r2SCAN-D4//ωB97X-D3(BJ) gives the gas-phase ion-pair formation e⁻ + LaCp2(SiH3) → LaCp(SiH3)⁺ (rearranged) + Cp⁻ + e⁻ (remark: not checked against measurements) a thermochemical threshold at 0 K of 7.45 eV.
PBEsol on HSE06 geometries gives boron substituting for aluminum paired with yttrium substituting for aluminum (B_Al–Y_Al) in 2H-AlN (charge +1, spin 1/2, about Cs symmetry) a total spin population on the Al atoms of 0.02 electrons, a total spin population on the B atoms of 0.00 electrons, a total spin population on the N atoms of 0.98 electrons and a total spin population on the Y atoms of 0.00 electrons.
r2SCAN with a full core hole gives an O atom (neighbours Ga at 1.84 Å (which has 4 O), In at 2.11 Å (6 O), In at 2.20 Å (5 O)) in low-density amorphous InGaZnO4 (4.75 g/cm³) (defect-free, quenched sample 7, 1 eV broadening, energy scale calibrated to ZnO's measured peak) (remark: such values missed their lab check; a learned potential made the glass) an E_onset (O K-edge, σ = 0.25 Mb) of 531.87 eV, an O K-edge absorption centroid position in the 528–548 eV window of 538.37 eV, a 1st peak energy in O K-XANES (of 3 peaks) of 533.4 eV, an energy position of oxygen K-edge XANES peak 2 of 3 of 537.7 eV and an oxygen K-edge NEXAFS peak position (3rd peak out of 3) of 543.9 eV.
RPBE//rev-vdW-DF2 predicts that the reaction Cu(hfac)(vtms)* → Cu(hfac)* + vtms* on Al-terminated θ-CuAl2(001) precovered with 21.9 Cu per nm² (1.83 nm² cell, hfac: hexafluoroacetylacetonate, vtms: vinyltrimethylsilane, SiC5H12) (remark: the surface itself rearranges; counts from the reactant's rearranged layer; the layer is metastable) has an apparent activation energy relative to the gas-phase reactant of 0.72 eV.
LAK ΔSCF on r2SCAN geometries gives an O atom (bonded to 1 Si at 1.71 Å and 2 Al at 2.00 Å; bonded to the added Si; 3.8 Å into the amorphous Al2O3 from the electrode's outer plane) at Si on Al's site (2.2 Å into the amorphous Al2O3 from the electrode's outer plane) in a stack of metal-insulator-metal stack (amorphous Al2O3, TiN(001) electrodes, O excess of 5.2 atoms/nm²) (remark: atoms' shifts narrowly missed their lab check; one small model of the interface; the stack has a lower, rebuilt form; the shift's zero is unsure by a few tenths of an eV) a ΔBE(O 1s) vs. the defect-free a-Al2O3 average at 3–5.5 Å from the metal of -0.04 eV.
DFT-r2SCAN gives an In atom (bonded to 5 O; 3.66 Å from the defect) at an O vacancy (charge +2; the missing O was bonded to 3 In and 1 Ga; nearest metals Ga at 2.0 Å, In at 2.3 Å, In at 2.4 Å, In at 2.9 Å and In at 3.5 Å) in amorphous multicomponent oxide with In, Ga and Zn cations in a mole ratio of 10:1:1 (remark: not checked against measurements; a learned potential made the glass; includes a lasting rearrangement of the glass; without the cell's charged background, about 0.2 eV higher per unit of positive charge; with the core hole its sign may differ) an initial-state contribution to the In 1s binding energy shift from the average over In atoms in the defect-free film of 0.00 eV and an initial-state indium 1s core-electron binding energy minus that of the same atom without the defect of 0.04 eV.
LAK with a full core hole on r2SCAN geometries gives an O atom (neighbours Ga at 1.83 Å (which has 4 O), Zn at 1.92 Å (3 O), Zn at 1.92 Å (4 O); 2.86 Å from the defect) at an O vacancy (charge 0; the missing O was bonded to 1 Ga and 2 Zn; nearest metals Ga at 1.5 Å, Zn at 1.6 Å, Zn at 1.7 Å, Zn at 3.5 Å and Zn at 3.6 Å) in amorphous gallium-zinc oxide (1:1 Ga:Zn) (1 eV broadening, energy scale calibrated to ZnO's measured peak) (remark: not checked against measurements; a learned potential made the glass) a peak absorption cross section at the oxygen K edge (1st peak out of 4) of 0.97 Mb, an O K-edge absorption cross section at the 2nd of 4 peaks of 0.81 Mb, a photoabsorption cross-section σ at the 3rd of 4 O K-edge peaks of 0.78 Mb and an absolute height of the 4th of 4 oxygen K-edge XAS peaks of 0.52 Mb.
r2SCAN ΔSCF on r2SCAN+rVV10 geometries predicts that an F atom (bonded to Ta, and to 2 Mo of the surface) of intact adsorbed TaF5 on bare Mo(110) (coverage 0.89 per nm²) (remark: its lab check passed, but had no case like this; partly dissociated, with a bond stretched by over 18%) has a F 1s binding energy (referenced to the Fermi level, calibrated to one measured line) of 684.45 eV.
r2SCAN+rVV10 predicts that magnesium-doped wurtzite ZnS (50% of cation sites) (stress-free, one quasi-random Zn24Mg24S48 cell) has a Bader charge of Zn (average) of 0.98 e, a Bader charge of Mg (average) of 1.68 e and a Bader charge of S (average) of -1.33 e.
DFT-PBEsol gives Co at the Ir(111)/Ti(0001) coincidence interface (one solute atom per 1.02 nm², matched at 16:13 surface cells, rotated by 13.9°, Ti strained by 2.7% and 2.7%) (remark: not checked against measurements; an idealized interface, with no sites tried inside the Ti; the interface's composition is only metastable; a lower structure may exist) a solute binding energy at the most stable site relative to a substitutional site in bulk Ir, negative if bound of -0.15 eV.
r2SCAN+rVV10 gives cluster of 2 Mn atoms on Al(111) (lowest form found, unreacted with the surface) (remark: this method missed its lab check; rests on an intact structure that is metastable against reacting with the surface; its magnetic state differs between methods) a per-atom dissociation energy of the supported cluster into isolated adatoms of 0.22 eV, an E_(N−1) + E1 − EN (adsorbed clusters and isolated adatom) of 0.44 eV and a per-atom atomization energy of the supported cluster, to free atoms and the bare surface of 2.36 eV.
DFT-PBEsol gives antipolar orthorhombic Pbca Hf0.5Zr0.5O2 with a calcium cation fraction of 6.25% and a compensating oxygen-vacancy concentration of 3.12% of O sites (clamped to the polar phase's (111) plane at 0% biaxial strain, in its own lowest orientation, one quasi-random Hf15Zr15Ca2O62 cell) (remark: not checked against measurements) a minimum pseudocubic lattice parameter of 5.016 Å, an intermediate pseudocubic lattice parameter of 5.100 Å and a longest cell edge in the pseudocubic setting of 5.252 Å.
HSE06 + transition-state theory with a kT/h prefactor predicts that a Ga DB (As_2O back-bonded) near Al2O3/In0.5Ga0.5As(001) with cation termination (0.5 Å into the In0.5Ga0.5As from interface 1, the upper cation-terminated (001) face of In0.5Ga0.5As against Al2O3, total charge 0, reaction: Ga-H + H2O → Ga-OH + H2) (remark: one path at one site in one model; the products have a lower arrangement; not checked against measurements) has a log10 of the ZPE-corrected reverse rate constant in s⁻¹ at 125 °C of -1.6 and a log10 of the ZPE-corrected reverse rate constant in s⁻¹ at 400 °C of 4.5.
rev-vdW-DF2 predicts that the sublimation 1/4 Ag4(C6H14PSSe)4(s) → AgC6H14PSSe(g) (C6H14PSSe has SMILES CC(C)P(=S)([Se-])C(C)C) (molecular crystal, space group P21/c, 4 formula units per primitive cell, an ordered model of a disordered crystal) (remark: this method missed its lab check on differences between like compounds; this functional's sublimation energies depend on the pseudopotentials) has an electronic sublimation energy (no vibrational corrections) of 220.6 kJ mol⁻¹ and a ΔH_subl at 298 K (est., static energy less 2RT) of 215.6 kJ mol⁻¹.
r2SCAN ΔSCF gives nitrogen substituting for oxygen paired with titanium substituting for zirconium (N_O–Ti_Zr) in monoclinic ZrO2 (P2_1/c) (charge -1, on the O site with 4 Zr at 2.15 to 2.27 Å, atom: N with 1 Ti at 1.94 Å and 3 Zr at 2.17 to 2.29 Å, part of the defect) (remark: such values missed their lab check) a N 1s core-level binding energy shift relative to substitutional N on the O site in charge state -1 of 0.16 eV, an initial-state term of ΔEB(N 1s) (reference: N on the O site, defect charge -1) of 0.32 eV and a final-state contribution to the N 1s core-level shift relative to N on the O site in charge state -1 of -0.16 eV.
RPBE on rescaled r2SCAN geometries predicts that one chlorine atom introduced into the amorphous Ru37Ta37N26 structure (mean over cells, most stable site half filled in equilibrium with ideal Cl2 gas) (remark: not checked against measurements; a most stable site has a host atom moved to another place, and a lower one may have been missed; a site's energy may be too low, if the glass itself settled; a learned potential made the glass) has a lg(p_gas/bar) at 25 °C of 19.2, a lg(p_gas/bar) at 100 °C of 17.2 and a lg(p_gas/bar) at 400 °C of 13.5.
RPBE on rescaled rev-vdW-DF2 geometries gives Pd substituting for one Si atom 5.4 Å below the Si-terminated (021) surface of TiSi2 in the C49 structure (axes a < c < b) (remark: the same calculation in rev-vdW-DF2 missed its lab check on pure metals; the real surface would probably be partly covered by its own adatoms) a Pd_Si defect formation energy with chemical potentials from solid Pd and solid Si of 0.52 eV.
HSE06 on r2SCAN geometries predicts that an O atom (bonded to 3 Ga; 3.27 Å from the defect) at interstitial H (charge +1; as a hydroxyl; nearest metals Ga at 2.5 Å, Ga at 2.5 Å, Ga at 2.8 Å, Ga at 2.9 Å and Ga at 3.2 Å) in amorphous Ga2O3 (remark: such values missed their lab check; a learned potential made the glass; includes a lasting rearrangement of the glass) has a C_Q (e²qQ/h) of ¹⁷O of -5.20 MHz.
DFT-r2SCAN gives a Zn atom (bonded to 3 O and 1 H; to 4 O without the defect; 1.72 Å from the defect) at an O vacancy holding two H (charge +2; as one H on metal and a hydroxyl; the missing O was bonded to 1 Ga and 3 Zn; nearest metals Ga at 1.6 Å, Zn at 2.1 Å, Zn at 2.1 Å, Zn at 2.6 Å and In at 3.4 Å) in amorphous multicomponent oxide with In, Ga and Zn cations in a mole ratio of 1:3:6 (remark: not checked against measurements; a learned potential made the glass; without the cell's charged background, about 0.2 eV higher per unit of positive charge; with the core hole its sign may differ) an initial-state contribution to the Zn 1s binding energy shift from the average over Zn atoms in the defect-free film of 0.77 eV and an initial-state zinc 1s core-electron binding energy minus that of the same atom without the defect of 0.74 eV.
a mean-field microkinetic model on optB88-vdW//rev-vdW-DF2 (worse than guessing on published processes) predicts that AB-type thermal RuAl ALD on Al/Ru-terminated RuAl(110) with RuH2(PF3)4 as pulse A and AlH3(N(CH3)3) as pulse B (doses: 10 Pa for 2 s then 100 Pa for 10 s, with 5 s purges) (remark: this model missed its lab check; growth from the precursor alone may be false; no growth of RuAl, with solid AlF3 favoured; that may be false, as this functional puts deposition too far uphill; the co-reactant alone keeps depositing its own metal; the precursor alone deposits more if its residues can form a compound) has a net growth per cycle (GPC) of Al at 100 °C of 0.00 atoms/nm² and a net growth per cycle (GPC) of Ru at 100 °C of 0.010 atoms/nm².
rev-vdW-DF2 gives the reaction Ti(CH3CH(CH3)O)* + H* → Ti* + CH3CH(CH3)OH* on Si/Ti-terminated Ti5Si3(0001) (remark: the program warned about an electronic state; the saddle is only one stage's, and another may be higher; DFT didn't follow the whole path) a r(Ti···O) of the scissile bond in the transition structure of 2.15 Å, a forming O-H bond distance at the TS of 1.21 Å, a magnitude of the imaginary frequency at the transition state in the rigid-slab approximation of 1234 1/cm and a change in forward activation energy on including zero-point energy of -0.06 eV.
LDA on r2SCAN+rVV10 geometries gives an unsupported (101) nanosheet comprising 8 cationic layers of orthorhombic Pca21-HfO2 (polar axis c, at +3% biaxial strain, with 1 × (OH⁻ added on the positive face and H⁺ added on the negative face) per 39 Å² cell) (remark: not checked against measurements; the bare film is only metastable) a ΔE_rxn per pair of charges added to the faces (clean-slab reference, H2O consumed, exothermic if negative) of -2.700 eV.
HISS gives ruthenium at an interstitial site (Ru_i) in 4H-SiC (P6_3mc) (net spin 1 μB at charge +1 and 0 μB at charge 0, in a metastable form at charge 0) (remark: one charge is never the lowest (negative U); this method missed its lab check) a (+1/0) donor level above the valence band of 3.10 eV and a (+1/0) donor level below the conduction band of 0.58 eV.
ωB97M-V/C-PCM//B3LYP-D4 predicts that the oxidative attack of ClO⁻ on the Si–Si bond of the SiH(SiH3)(OH)–SiH3 cluster model of Si in water (3 further explicit waters, etchant at 1 mol/L, one-step oxidation) (remark: this method missed its lab check; the change with temperature is unreliable; only the oxidant's O transfer was searched, and its Cl transfer may be much faster) has a lg(k/s⁻¹) per bond from Eyring theory at 80 °C and c(etchant) = 1 mol/L of 6.0.